Calculated properties

TiNb<sub>2</sub>TaC<sub>4</sub> (P2/m), neutral titanium vacancy, 32-atom cell, μ<sub>i</sub> = μ<sub>i</sub>(pure element) by r²SCAN => formation energy 5.74 eV
PtNiCuAl<sub>3</sub> (I4/mmm), neutral copper vacancy, 24-atom cell, μ<sub>i</sub> = μ<sub>i</sub>(pure element) by MACE-MPA-0 (machine-learned potential) => formation energy 0.06 eV
CaMgSi (Pnma), neutral magnesium antisite on the silicon site, 24-atom cell, μ<sub>i</sub> = μ<sub>i</sub>(pure element) by LDA (remark: doubtful: it includes the strain energy of another functional's geometry) => formation energy 2.06 eV
BaTa<sub>3</sub>O<sub>6</sub> (Cm), neutral oxygen vacancy, 30-atom cell, μ<sub>i</sub> = μ<sub>i</sub>(pure element) by PBEsol => formation energy 5.45 eV
LiFeP (P4/nmm), neutral phosphorus vacancy, 24-atom cell, μ<sub>i</sub> = μ<sub>i</sub>(pure element) by MACE-MPA-0 (machine-learned potential) => formation energy 3.59 eV
NaZnAs (P4/nmm), neutral Na vacancy, 24-atom cell, from the pure elements by revPBE+D3(BJ) (remark: doubtful: it includes the strain energy of another functional's geometry) => formation energy 1.95 eV
BaPtP (P2<sub>1</sub>3), neutral platinum vacancy, 24-atom cell, μ<sub>i</sub> = μ<sub>i</sub>(pure element) by PBE (remark: doubtful: it includes the strain energy of another functional's geometry) => formation energy 1.88 eV
Ge (R-3m), neutral germanium interstitial, biaxially strained by +2% in the (111) plane, supercell of 32 atoms, pure-element chemical potentials by PBE (remark: doubtful) => formation energy 2.89 eV
rutile HfO<sub>2</sub>, neutral oxygen vacancy, 24-atom supercell, O-rich conditions by SevenNet-0 (machine-learned potential) => formation energy 7.18 eV
Ge<sub>6</sub>S<sub>2</sub>SeTe<sub>3</sub> (P1), neutral sulfur vacancy (site 1 of 2), 24-atom cell, μ<sub>i</sub> = μ<sub>i</sub>(pure element) by PBE (remark: doubtful: it includes the strain energy of another functional's geometry) => formation energy 2.01 eV
Rb<sub>4</sub>VS<sub>4</sub> (P-43m), neutral sulfur interstitial, 36-atom cell, μ<sub>i</sub> = μ<sub>i</sub>(pure element) by PET-OMat-S (machine-learned potential) => formation energy 0.20 eV
WVS₃Se (P3m1, no. 156), neutral antisite S on the W sublattice (S_W), 24-atom cell, from the pure elements by MACE-MPA-0 (machine-learned potential) (remark: doubtful: it includes the strain energy of another functional's geometry) => formation energy 5.65 eV
Si<sub>4</sub>CGe<sub>3</sub> (Amm2), neutral germanium interstitial, 32-atom cell, μ<sub>i</sub> = μ<sub>i</sub>(pure element) by MACE-MPA-0 (machine-learned potential) => formation energy 1.09 eV
CuAu-ordered CuInSe<sub>2</sub>, neutral indium vacancy, 32-atom cell, μ<sub>i</sub> = μ<sub>i</sub>(pure element) by MACE-MPA-0 (machine-learned potential) => formation energy 2.13 eV
MgZnO<sub>2</sub> (P3m1), neutral magnesium vacancy (site 2 of 3), 36-atom cell, μ<sub>i</sub> = μ<sub>i</sub>(pure element) by MACE-MPA-0 (machine-learned potential) => formation energy 6.88 eV
ZrTiSi<sub>4</sub> (Amm2), neutral silicon vacancy (site 3 of 4), 30-atom cell, μ<sub>i</sub> = μ<sub>i</sub>(pure element) by LDA (remark: doubtful: it includes the strain energy of another functional's geometry) => formation energy 1.88 eV
Ge<sub>3</sub>Si<sub>3</sub>N<sub>8</sub> (P-6), neutral silicon vacancy, 28-atom cell, μ<sub>i</sub> = μ<sub>i</sub>(pure element) by PBEsol => formation energy 11.84 eV
Pt3Fe (P4/mmm), neutral N interstitial, 32-atom cell, Pt-rich by SevenNet-0 (machine-learned potential) => formation energy 2.14 eV
MgHg<sub>2</sub>Zn<sub>3</sub>S<sub>6</sub> (Cm), neutral sulfur vacancy (site 5 of 6), 24-atom cell, μ<sub>i</sub> = μ<sub>i</sub>(pure element) by r²SCAN => formation energy 1.87 eV
InGaAl2N4 (P-42m), neutral N interstitial, 64-atom cell, from the pure elements by PBE (remark: doubtful: it includes the strain energy of another functional's geometry) => formation energy 4.04 eV
Zn<sub>4</sub>SeS<sub>3</sub> (P-43m), neutral sulfur vacancy, 32-atom cell, μ<sub>i</sub> = μ<sub>i</sub>(pure element) by r²SCAN => formation energy 4.25 eV
HfN (P63/mmc), neutral Hf vacancy, 36-atom cell, Hf-rich by SevenNet-0 (machine-learned potential) => formation energy 3.22 eV
Si<sub>5</sub>C<sub>3</sub> (Pm), neutral silicon vacancy (site 2 of 5), 32-atom supercell, Si-rich conditions by PBEsol+D3(BJ) (remark: doubtful: it includes the strain energy of another functional's geometry) => formation energy 3.55 eV
Hf<sub>3</sub>CN<sub>2</sub> (P-3m1), neutral nitrogen vacancy, 24-atom cell, μ<sub>i</sub> = μ<sub>i</sub>(pure element) by PET-OMAD-S (machine-learned potential) => formation energy 3.85 eV